{"formula": "P5 Ta3", "sg": "Cmcm, #63", "xc": "DFT (r2SCAN)", "lowest optical phonon at the zone centre (negative if imaginary) [cm⁻¹]": 30.96}
{"formula": "Ag2 Rh3 Sb1", "sg": "P-3m1, #164", "case": "+2.4% biaxial strain in the (0001) plane", "xc": "DFT (PBEsol)", "lowest optical phonon at the zone centre (negative if imaginary) [cm⁻¹]": 73.94}
{"formula": "Al1 As1 B1 Sb1", "sg": "Pmm2, #25", "case": "+1% biaxial strain in the (001) plane", "xc": "DFT (r2SCAN)", "remark": "without LO-TO splitting", "highest zone-center phonon frequency [cm-1]": 559}
{"formula": "Nb1 Ru1 Ti1", "sg": "I4mm, #107", "xc": "mBEEF", "formation energy [eV/atom]": -0.5}
{"formula": "Al2 C2 Sr1", "sg": "P-3m1, #164", "xc": "DFT (PBEsol)", "mean electron effective mass [m_e]": 0.34}
{"formula": "Au1 Cs1 Se1 Te1 Zn1", "sg": "C2/m, #12", "xc": "DFT (PBEsol)", "static dielectric constant": 11}
{"formula": "beta-Ga2O3", "sg": "C2/m, #12", "case": "+3% biaxial strain in the (010) plane", "xc": "DFT (PBEsol)", "static dielectric constant": 13, "expt.": "unstrained Ga2O3 (β, monoclinic, C2/m): static permittivity = 10"}
{"formula": "Ba1 Cd2 Cs2 O4", "sg": "C2/m, #12", "xc": "hybrid DFT (HSE06)", "calculated smallest direct gap [eV]": 2.861}
{"formula": "Sc2CdGa", "sg": "Fm-3m", "case": "on the lattice of Sc2ZnGa", "xc": "DFT (r2SCAN)", "density of states within about 0.2 eV of the Fermi level [states/eV per atom]": 0.702, "mean Fermi velocity [10⁵ m/s]": 2.877}
{"formula": "ScGaAlN3", "sg": "Imm2", "case": "-3% biaxial strain in the (001) plane", "xc": "LAK", "calculated smallest direct gap [eV]": 2.278}
{"formula": "Au2 Pt1", "sg": "C2/m, #12", "case": "-1.2% uniaxial strain along [100]", "xc": "EAM (force field)", "energy relative to the unstrained cell [meV/atom]": 0.630, "uniaxial stress, positive in tension [GPa]": -0.831}
{"formula": "NaMnSb", "sg": "P4/nmm", "case": "-1.5% uniaxial strain along [100]", "xc": "HLE17", "calculated band gap [eV]": 1.3}
{"formula": "O5 Pb1 W1", "sg": "Cm, #8", "xc": "PET-OMat-S (machine-learned potential)", "lowest optical phonon at the zone centre (negative if imaginary) [cm⁻¹]": 41.95}
{"formula": "hexagonal MnPtGa", "xc": "MS0", "formation energy [eV/atom]": -0.6}
{"formula": "Ga2 Mg1 Ti1", "sg": "P4/mmm, #123", "xc": "DFT-LDA", "density of states within about 0.2 eV of the Fermi level [states/eV per atom]": 0.384, "mean Fermi velocity [10⁵ m/s]": 5.200}
{"formula": "Al2 As1 P1", "sg": "P-4m2, #115", "case": "+2.4% uniaxial strain along [001]", "xc": "GLLB-SC", "calculated band gap [eV]": 2.1}